DFT results

Compound, Symmetry, System, Functional, Remark, Result
NiFe2NbTi2As3, I-4m2, -, "Meep, on r2SCAN with the gap of HSE06", -, WGP extinction ratio at 365 nm 49.0 dB; wire-grid transmittance T at λ = 365 nm 59 %
RhVO4 (rhodium orthovanadate), P21212, -, "Meep, on r2SCAN+U with the gap of HSE06", -, WGP extinction ratio at 365 nm 19.7 dB; wire-grid transmittance T at λ = 365 nm 67 %
changchengite (IrBiS), -, -, "Meep, on r2SCAN with the gap of HSE06", -, WGP extinction ratio at 365 nm 46.6 dB; wire-grid transmittance T at λ = 365 nm 60 %
Bi2SeS2, Pnma, "gap: own, wavelength: 365, period: 100, width: 30, height: 150", "Meep, on r2SCAN", -, WGP extinction ratio at 365 nm 47.5 dB; wire-grid transmittance T at λ = 365 nm 60 %
BiSiTe3, R-3, -, "Meep, on r2SCAN with the gap of HSE06", -, WGP extinction ratio at 365 nm 40.3 dB; wire-grid transmittance T at λ = 365 nm 66 %
Mg3BiN, P63/mmc, -, "Meep, on r2SCAN", -, WGP extinction ratio at 365 nm 41.6 dB; wire-grid transmittance T at λ = 365 nm 62 %
LiCuO2, I41/amd, -, "Meep, on r2SCAN+U with the gap of HSE06", -, WGP extinction ratio at 365 nm 32.2 dB; wire-grid transmittance T at λ = 365 nm 66 %
half-Heusler IrTaGe, -, "gap: own, wavelength: 365, period: 100, width: 30, height: 150", "Meep, on r2SCAN", -, WGP extinction ratio at 365 nm 50.0 dB; wire-grid transmittance T at λ = 365 nm 56 %
Ti3W2ReSi12, P2, -, "Meep, on r2SCAN", -, WGP extinction ratio at 365 nm 57.8 dB; wire-grid transmittance T at λ = 365 nm 58 %
La6Al14Sn18Ge2Sb19, P-3m1, -, "Meep, on r2SCAN", -, WGP extinction ratio at 365 nm 56.4 dB; wire-grid transmittance T at λ = 365 nm 59 %
Y6TaO12, R-3, -, "Meep, on r2SCAN", -, WGP extinction ratio at 365 nm 0.0 dB; wire-grid transmittance T at λ = 365 nm 96 %
Hg3TeSe2, Cc, -, "Meep, on r2SCAN+rVV10", -, WGP extinction ratio at 365 nm 15.2 dB; wire-grid transmittance T at λ = 365 nm 69 %
AgSi2As3, Cmc21, -, "Meep, on r2SCAN with the gap of HSE06", -, WGP extinction ratio at 365 nm 44.2 dB; wire-grid transmittance T at λ = 365 nm 60 %
Ir4VNb2TaGe4, Pmm2, -, "Meep, on r2SCAN with the gap of HSE06", a lower bound, WGP extinction ratio at 365 nm 67.6 dB
LaBa3Sb3, R3c, -, "Meep, on r2SCAN with the gap of HSE06", -, WGP extinction ratio at 365 nm 21.3 dB; wire-grid transmittance T at λ = 365 nm 68 %
Al3BeLaCaSi4, P3m1, -, "Meep, on r2SCAN", -, WGP extinction ratio at 365 nm 45.1 dB; wire-grid transmittance T at λ = 365 nm 61 %